DFT (PBEsol) run on Ca2OS in R-3m, #166 (remark: doubtful: two programs disagree under PBEsol) finished: ΔE_f = -2.51 eV/atom
DFT (PBEsol) run on RhIn2 in P4/mmm, #123 finished: ΔE_f = -0.33 eV/atom
PET-OMat-S (machine-learned potential) run on LaAgCu4 in F-43m, #216 finished: ΔE_f = -0.17 eV/atom
DFT (PBEsol) run on ScPd2AgGa2 in P-3m1, #164 finished: ΔE_f = -0.64 eV/atom